wurtzite GaN [P63mc], As on N's site next to Mn on Ga's site, charge -1, spin 5/2, about C3v symmetry, nucleus: Ga with 4 N at 1.95 to 1.96 Å, 4.64 Å from the atom with the most spin
functional: r²SCAN on HSE06 geometries
⁶⁹Ga quadrupolar coupling constant C_Q: 1.74 MHz
∫(ρ↑ − ρ↓) dV over the atom's Voronoi cell: 0.013 electrons

monoclinic InGaZnO4 (IGZO) [P2/m], Os-on-Ga substitution, Ga and Zn ordered in rows, charge 0, spin 3/2, about Cs symmetry, nucleus: Ga with 5 O at 1.92 to 2.00 Å, 3.19 Å from the atom with the most spin
functional: DD-PBE0 on HSE06 geometries
⁶⁹Ga quadrupolar coupling constant C_Q: 14.3 MHz
∫(ρ↑ − ρ↓) dV over the atom's Voronoi cell: -0.002 electrons

beta-Ga2O3 [C2/m], Ca on Ga's site next to Hf on Ga's site, charge +1, spin 1/2, on the Ga site with 6 O at a mean 2.00 Å and the Ga site with 6 O at a mean 2.00 Å, about C1 symmetry, nucleus: Ga with 6 O at 1.93 to 2.07 Å, 2.07 Å from the atom with the most spin
functional: DD-PBE0 on HSE06 geometries
⁶⁹Ga quadrupolar coupling constant C_Q: 15.2 MHz
∫(ρ↑ − ρ↓) dV over the atom's Voronoi cell: -0.005 electrons

MgO [Fm-3m], Ga on Mg's site next to N on O's site, charge -1, spin 1/2, about C4v symmetry, nucleus: Ga with 1 N at 1.90 Å and 4 O at 2.22 Å, part of the defect and with the most spin
functional: HSE
remark: this charge is never the stable one
⁶⁹Ga quadrupolar coupling constant C_Q: -65.0 MHz
asymmetry of the EFG tensor: 0.00
∫(ρ↑ − ρ↓) dV over the atom's Voronoi cell: 0.405 electrons
spin-up minus spin-down s occupation in the atom's PAW sphere: 0.301 electrons
local p-channel spin population (PAW-sphere projection): 0.086 electrons
integrated d spin density inside the atomic PAW sphere: -0.003 electrons

wurtzite aluminum nitride [P63mc], complex of a N interstitial and a Ga-on-Al substitution, charge +2, spin 1/2, about C1 symmetry, nucleus: Ga with 3 N at 1.86 to 1.87 Å, part of the defect, 2.44 Å from the atom with the most spin
functional: DD-PBE0 on HSE06 geometries
⁶⁹Ga quadrupolar coupling constant C_Q: 108 MHz
∫(ρ↑ − ρ↓) dV over the atom's Voronoi cell: -0.001 electrons

rutile tin dioxide, complex of a Nb-on-Sn substitution and a Ga-on-Sn substitution, charge +1, spin 1/2, about Cs symmetry, nucleus: Ga with 5 O at 1.91 to 2.17 Å, part of the defect, 2.17 Å from the atom with the most spin
functional: DD-PBE0 on HSE06 geometries
⁶⁹Ga quadrupolar coupling constant C_Q: 27.6 MHz
∫(ρ↑ − ρ↓) dV over the atom's Voronoi cell: -0.007 electrons